PET-MAD-S 1.6 (machine-learned potential) predicts that AlAs (+4.5% uniaxial strain parallel to [001]) has an energy relative to the unstrained cell of 10.85 meV/atom and a uniaxial stress, positive in tension of 3.492 GPa.

GGA-PBE gives cubic ordered KTa0.5Nb0.5O3 [Fm-3m] (biaxially strained by -2.4% in the (001) plane) an energy relative to the unstrained cell of 22.98 meV/atom and a mean in-plane stress, positive in tension of -12.24 GPa.

MACE-MPA-0 (machine-learned potential) gives orthorhombic PtSi [Pnma] ((001) plane strained biaxially by +2.4%, remaining dimensions unchanged) an energy relative to the unstrained cell of 20.07 meV/atom and a mean in-plane stress, positive in tension of 8.156 GPa.

CHGNet 0.3.0 (machine-learned potential) gives 4H-SiC (+2.4% uniaxial strain parallel to [1-100]) an energy relative to the unstrained cell of 3.056 meV/atom and a uniaxial stress, positive in tension of 4.307 GPa.

CHGNet 0.3.0 (machine-learned potential) gives high-temperature V3O5 (biaxially strained by -3% in the (001) plane) an energy relative to the unstrained cell of 8.012 meV/atom and a mean in-plane stress, positive in tension of -4.065 GPa.

GGA-PBEsol predicts that monoclinic ordered Sn0.5Ge0.5Sb2Se4 [Cm] (biaxially strained by +1.5% in the (010) plane) has an energy relative to the unstrained cell of 2.434 meV/atom and a mean in-plane stress, positive in tension of 1.037 GPa.

PET-MAD-S 1.6 (machine-learned potential) predicts that orthorhombic GaAl2As3 [Imm2] ((001) plane strained biaxially by +3%, remaining dimensions unchanged) has an energy relative to the unstrained cell of 18.51 meV/atom and a mean in-plane stress, positive in tension of 4.100 GPa.

GGA-PBEsol gives Ag3Cu3Sn2 [Amm2] (+1.6% biaxial strain in the (001) plane, other dimensions held) (remark: doubtful) an energy relative to the unstrained cell of 5.808 meV/atom.

RPBE predicts that MgO (biaxially strained by +2.4% in the (111) plane) has an energy relative to the unstrained cell of 12.00 meV/atom and a mean in-plane stress, positive in tension of 7.762 GPa.

GGA-PBEsol predicts that a sheet of WMo2S6 (+0.8% biaxial strain in its plane) has an energy relative to the unstrained cell of 1.741 meV/atom and a mean in-plane stress, positive in tension of 1.375 N/m.

MACE-MPA-0 (machine-learned potential) gives SrPbZr2O6 [I-42m] (-1.5% biaxial strain in the (001) plane) an energy relative to the unstrained cell of 5.386 meV/atom and a mean in-plane stress, positive in tension of -4.010 GPa.

r²SCAN gives tetragonal ZrOS [P4/nmm] (-3% uniaxial strain parallel to [110]) an energy relative to the unstrained cell of 11.08 meV/atom and a uniaxial stress, positive in tension of -8.844 GPa.

PET-OMAD-S+D3(BJ) (machine-learned potential) gives tetragonal Ba3SnS5 [I4/mcm] (biaxially strained by +2% in the (001) plane) an energy relative to the unstrained cell of 3.502 meV/atom and a mean in-plane stress, positive in tension of 0.982 GPa.

r²SCAN predicts that monoclinic ordered In0.5Al0.5GaO3 [Cm] (+3.6% uniaxial strain parallel to [100]) has an energy relative to the unstrained cell of 4.499 meV/atom and a uniaxial stress, positive in tension of 1.458 GPa.

GGA-PBEsol predicts that ScAl3O6 [R3] (-1.5% biaxial strain in the (0001) plane) has an energy relative to the unstrained cell of 7.111 meV/atom and a mean in-plane stress, positive in tension of -7.991 GPa.

PBEsol+D3(BJ) gives ZnSe ((111) plane strained biaxially by +2%, remaining dimensions unchanged) an energy relative to the unstrained cell of 9.439 meV/atom and a mean in-plane stress, positive in tension of 3.212 GPa.

PET-OMAD-S+D3(BJ) (machine-learned potential) gives Janus SnSSe [P3m1] (+1% biaxial strain in the (0001) plane, other dimensions held) an energy relative to the unstrained cell of 2.128 meV/atom and a mean in-plane stress, positive in tension of 1.482 GPa.

EAM (force field) gives rhombohedral Ni2Cu3Al2 [R3m] ((0001) plane strained biaxially by -3%, remaining dimensions unchanged) (remark: doubtful: it relaxed to a cell whose proportions differ from the given one's by over 8%) an energy relative to the unstrained cell of 12.86 meV/atom and a mean in-plane stress, positive in tension of -5.988 GPa.

GGA-PBE predicts that rhombohedral ordered Cd0.5Hg0.5S0.5Te0.5 [R3m] (biaxially strained by +1.5% in the (0001) plane) has an energy relative to the unstrained cell of 2.842 meV/atom and a mean in-plane stress, positive in tension of 0.951 GPa.

PET-OMat-S (machine-learned potential) gives monoclinic ordered VTa0.5Nb0.5O4 [C2/m] ((100) plane strained biaxially by +3%, remaining dimensions unchanged) an energy relative to the unstrained cell of 28.81 meV/atom and a mean in-plane stress, positive in tension of 12.53 GPa.

vdW-DF-C09 predicts that marcasite-type RuSb2 [Pnnm] (-2.4% biaxial strain in the (001) plane) has an energy relative to the unstrained cell of 27.26 meV/atom and a mean in-plane stress, positive in tension of -8.737 GPa.

GGA-PBEsol gives tetragonal ordered Sc0.5Ga0.5N [P4/mmm] (-1.6% uniaxial strain parallel to [100]) an energy relative to the unstrained cell of 3.360 meV/atom and a uniaxial stress, positive in tension of -6.384 GPa.

PET-OMat-S (machine-learned potential) predicts that monoclinic Ba3Ti3O8 [C2/m] (-1% uniaxial strain parallel to [100]) has an energy relative to the unstrained cell of 0.826 meV/atom and a uniaxial stress, positive in tension of -1.849 GPa.

DFT-LDA gives cubic Ca2HgSb [Fm-3m] ((111) plane strained biaxially by +3%, remaining dimensions unchanged) (remark: doubtful) an energy relative to the unstrained cell of 14.43 meV/atom.

SevenNet-l3i5 (machine-learned potential) predicts that a sheet of ordered InTe0.5Se0.5 (uniaxial ΔL/L_0 = +1% along the in-plane direction orthogonal to a shortest lattice vector) has an energy relative to the unstrained cell of 0.394 meV/atom and a uniaxial stress, positive in tension of 0.329 N/m.

MACE-MPA-0 (machine-learned potential) gives monoclinic Au2CuSn3 [C2/m] (+2% strain along the [010] axis, no transverse cell relaxation) an energy relative to the unstrained cell of 2.441 meV/atom and a uniaxial stress, positive in tension of 1.713 GPa.

GFN1-xTB (tight binding) gives orthorhombic ordered In0.4Ga0.6P0.8As0.2 [Imm2] (biaxially strained by +0.8% in the (010) plane) an energy relative to the unstrained cell of 1.227 meV/atom and a mean in-plane stress, positive in tension of 1.034 GPa.

MACE-MPA-0 (machine-learned potential) predicts that orthorhombic TiMo [Cmmm] (+1% uniaxial strain parallel to [001]) has an energy relative to the unstrained cell of 0.865 meV/atom and a uniaxial stress, positive in tension of 1.733 GPa.

r²SCAN gives orthorhombic ordered Cd0.1Zn0.9 [Amm2] (biaxially strained by -0.75% in the (001) plane) (remark: doubtful) an energy relative to the unstrained cell of 0.680 meV/atom.

PET-OMAD-S (machine-learned potential) predicts that AuInSn [Amm2] (+1% uniaxial strain along [001]) has an energy relative to the unstrained cell of 0.244 meV/atom and a uniaxial stress, positive in tension of 0.327 GPa.

GGA-PBEsol predicts that cristobalite-type BAsO4 ((001) plane strained biaxially by +3%, remaining dimensions unchanged) has an energy relative to the unstrained cell of 5.868 meV/atom and a mean in-plane stress, positive in tension of 2.825 GPa.

GGA-PBEsol gives tetragonal ordered BaZr0.5Ti0.5O3 [P4/mmm] (+3% strain along the [110] axis, no transverse cell relaxation) an energy relative to the unstrained cell of 10.53 meV/atom and a uniaxial stress, positive in tension of 8.420 GPa.